Calculated properties

rev-vdW-DF2 predicts that the reaction IrF* → Ir* + F* on Ir(111) precovered with 16.5 Si per nm² (1.03 nm² cell) (remark: the layer has a lower arrangement that the search missed; the surface itself rearranges; counts from the reactant's rearranged layer; the top may be too high, as its layer is in a higher form than the reactant's; the layer is metastable) has a magnitude of the imaginary vibrational wavenumber at the saddle point, slab kept rigid of 56 1/cm.